[LDA] (Be, Ge)-codoped w-GaN with Be on 12.5% and Ge on 12.5% of cation sites, cell and ions relaxed to zero stress, single Ga36Be6Ge6N48 SQS cell (remark: the same calculation in r2SCAN+rVV10 missed its lab check): ion-clamped dielectric constant perpendicular to c = 5.64, ε∞,∥ = 5.86
[LDA] (Li, Ga)-codoped w-ZnO with Li on 16.7% and Ga on 16.7% of cation sites, cell and ions relaxed to zero stress, single Zn32Li8Ga8O48 SQS cell (remark: the same calculation in r2SCAN+rVV10 missed its lab check): ion-clamped dielectric constant perpendicular to c = 4.53, ε∞,∥ = 4.64
[PBEsol] (Zn, Ge)-codoped w-GaN with Zn on 12.5% and Ge on 12.5% of cation sites, cell and ions relaxed to zero stress, single Ga36Zn6Ge6N48 SQS cell (remark: the same calculation in r2SCAN+rVV10 missed its lab check): ion-clamped dielectric constant perpendicular to c = 6.20, ε∞,∥ = 6.43